First-principles data

When a polar o-phase (Pca21) HfO2 (001) film with 12 layers of metal ions and vacuum on both sides (polar axis [001], no adsorbates, faces labeled by the initial (as-cut) polarization direction) is calculated with PBEsol on r2SCAN+rVV10 geometries (remark: not checked against measurements; the film left that phase as it relaxed, and what it became depends on the search; the phase may yet survive in DFT; a lower form may have been missed), the slab energy in excess of the bulk crystal divided by the total area of both surfaces is 1.666 J m-2, the ΔE vs. bulk monoclinic (P21/c) is 287.1 meV per cation and the vacuum level difference between the polar faces (positive minus negative) is 0.01 eV.